DFT results

HfPt5Al4 (P4/mmm) was studied in HSE06, where its formation energy equals -1.12 eV/atom.
Within LDA, Ti2GaO (R3m) (remark: doubtful: it includes the strain energy of another functional's geometry) is found to have a formation energy of -1.71 eV/atom.